Calculated properties

Calculations on Cs2Sr2SbAsO6 [P3] with r2SCAN meta-GGA yield a bulk modulus of 33 GPa.